Simulation summary

According to r²SCAN, grain boundary diffusion of Pt along the Σ5 (310)[001] symmetric tilt grain boundary in fcc Rh (remark: this method missed its lab check) has an energy difference between substitutional Pt and the most stable state of Pt there of 0.00 eV, an excess energy of the Pt_Rh–V_Rh defect complex over the most favorable Pt state there of 1.21 eV and an E(Pt interstitial or interstitialcy) − E(most stable Pt state there) of 1.09 eV.